Computed values

cubic ordered Hf<sub>0.75</sub>Ti<sub>0.25</sub>N in Pm-3m / GGA-PBEsol / a-axis lattice constant: 4.436 Å